Crystal; System; Method; Remark; Core-level Si 2p3/2 binding-energy shift (relative to Si bonded to 3 Cl and Si in gaseous Si2Cl6) [eV]
β-Si3N4 (0001) facet functionalized with NH2 at 6.0/nm² and NH at 6.0/nm²; "Si atom (in Cl4H2NSi2; bonded to N, Cl and Si, and to N of the surface) of the adsorbed product of the step N-Si(SiCl3)Cl2* + NH3 → N-Si(SiCl3)Cl(NH2)* + HCl (earlier: Si2Cl6 binds at N-H and loses Cl as HCl; SiCl3 = trichlorosilyl), coverage = 0.67/nm2"; PBEsol ΔSCF on r2SCAN+rVV10 geometries; "not checked against measurements; the product may have lower forms"; -3.40